First-principles data

At the r²SCAN level, BaCuAs (P-6m2) (on the lattice of BaCuP) (remark: without LO-TO splitting) shows a highest zone-center phonon frequency of 223 cm-1.
According to r²SCAN, Hf2GaP (P63/mmc) (remark: without LO-TO splitting) has a highest zone-center phonon frequency of 389 cm-1.
According to r²SCAN, Zn2Ni3W (P4/mmm) has a density of states within about 0.4 eV of the Fermi level of 0.515 states/eV per atom.
At the HSE level, Al3PdZr2 (R-3m) (uniaxial ε_[1-100] = +3%, ε_⊥ = 0) (remark: without LO-TO splitting) shows a highest zone-center phonon frequency of 424 cm-1.
At the r²SCAN level, SnAl2Se (I-42d) (under biaxial strain of +3% in the (110) plane, other dimensions fixed) shows a calculated smallest direct gap of 1.048 eV.
At the PET-OMat-S (machine-learned potential) level, AgCuScY (F-43m) shows a lowest optical phonon at the zone centre (negative if imaginary) of 65.85 cm⁻¹.
According to GGA-PBEsol, InZnNO (Pmc21) has a calculated band gap of 0.00 eV.
At the PET-OMat-S (machine-learned potential) level, Ti2HfC2N (P3m1) shows a shear modulus (Hill average) of 169.3 GPa, a Young's modulus (Hill average) of 413.4 GPa, an elastic constant C11 of 471.2 GPa, an elastic constant C12 of 138.7 GPa, an elastic constant C13 of 135.0 GPa and an elastic constant C33 of 462.2 GPa.
According to vdW-DF-cx, ordered Mg0.4Hg0.6Se0.2Te0.8 (R3m) (remark: doubtful: it includes the strain energy of another functional's geometry) has a formation energy of -0.37 eV/atom.
According to HSE, ordered Cu2MgSi0.5Ge0.5S4 (Pm) has a calculated band gap of 2.48 eV.
According to GGA-PBEsol, Co3Al2Ge2 (Immm) (+1% biaxial strain in the (100) plane) has a density of states within about 0.2 eV of the Fermi level of 0.457 states/eV per atom, an energy relative to the unstrained cell of 2.141 meV/atom and a mean in-plane stress, positive in tension of 2.812 GPa.
At the rSCAN level, Ag2TeF6 (P-31m) (remark: doubtful: it includes the strain energy of another functional's geometry) shows a formation energy of -1.73 eV/atom.
At the SCAN level, AlIn2YN4 (Pm) shows a calculated smallest direct gap of 1.309 eV.
At the GGA-PBEsol level, ordered LiAl0.5Ga0.5S1.5Se0.5 (P1) shows a mean electronic relative permittivity of 4.943 and a long-wavelength refractive index (mean over directions) of 2.223.
At the HSEsol level, V3NbPt4 (I4/mmm) shows a lowest optical phonon at the zone centre (negative if imaginary) of 82.89 cm⁻¹.
At the r²SCAN level, ZnCuAuPt (Pmmm) shows a formation energy of -0.32 eV/atom.
According to GGA-PBEsol, TaWGe2Si2 (Cm) has a lowest optical phonon at the zone centre (negative if imaginary) of 134.9 cm⁻¹, an electron-phonon coupling constant λ of 0.235 and an electrons' mean free path at 300 K of 12.62 nm.
According to r²SCAN, AgY3O6 (P2/m) (remark: without LO-TO splitting) has a highest zone-center phonon frequency of 667 cm-1.
At the evGW0@r2SCAN level, AlVO4 (C2/m) shows a calculated band gap of 4.85 eV.
According to BEEF-vdW, AlAu2Pt (I4/mcm) has a volume of 16.8 Å³/atom.
According to CAM-B3LYP+SOC, Lu2YF3Br6 (C2/m) (ε_[001] = -0.5%, uniaxial) has a calculated smallest direct gap of 8.089 eV.
At the MS-PBEl level, AuCa3N (Pm-3m) (ε_[001] = +1.2%, uniaxial) shows a density of states within about 0.2 eV of the Fermi level of 0.538 states/eV per atom, an energy relative to the unstrained cell of 0.954 meV/atom and a uniaxial stress, positive in tension of 1.138 GPa.
According to GGA-PBEsol, MgZnSi2As4 (Pc) has a transverse speed of sound in a polycrystal of 2.832 km/s and an elastic Debye temperature of 333.9 K.
At the PET-MAD-S 1.6 (machine-learned potential) level, Cu3Ir2 (C2/m) shows a highest zone-centre vibration of the computed cell of 246.3 cm⁻¹.